ZnGaAlSe2TeS [P1, #1] by PET-OMAD-S+D3(BJ) (machine-learned potential) => mean atomic volume 23.3 Å³/atom
Ag3HfRh8 [P3m1, #156] by PET-MAD-S 1.6 (machine-learned potential) => formation energy -0.03 eV per atom
IrSbP [P21/c, #14], biaxially strained by -0.8% in the (001) plane by HSE => theoretical direct gap Eg,dir 1.584 eV, strain energy 3.132 meV/atom, mean biaxial stress (tension positive) -3.375 GPa
Sn3Si2 [R3m, #160], under uniaxial strain of +0.8% in the [11-20] direction by N12 => strain energy 0.382 meV/atom, stress along the uniaxial loading direction (positive for tension) 0.612 GPa
ZnCdSe4 [P21/c, #14], +4.5% shear, axes [001] and [010] by r²SCAN => direction-averaged hole mass mh (harmonic mean) 0.420 m₀, strain energy 4.503 meV/atom, tangential stress 1.422 GPa
C2N2S3 [Pnma, #62] by rVV10 (remark: doubtful: it relaxed to a cell whose proportions differ from the given one's by over 8%) => direction-averaged hole mass mh (harmonic mean) 2.745 m₀
bcc Sn by vdW-DF2 => N(E) within ~0.2 eV of EF 0.719 states/eV per atom, mean magnitude of the group velocity on the Fermi surface 11.48 10⁵ m/s
C2H6Mg [P21/c] by DD-r2SCANH => theoretical band gap 6.40 eV
Ca4N2Se [Cmcm, #63], external pressure of 15 GPa by r²SCAN => mean atomic volume 16.9 Å³/atom
LaTa2Si2 [I4/mmm, #139] by PET-OMAD-S (machine-learned potential) => mean atomic volume 19.4 Å³/atom
Al3B4N6As [R3m], +1.6% biaxial strain in the (0001) plane, other dimensions held by PET-MAD-S 1.6 (machine-learned potential) => strain energy 7.604 meV/atom, mean biaxial stress (tension positive) 8.201 GPa
Pb2ZrTiO6 [P4/mmm, #123] by WC => formation energy -2.41 eV per atom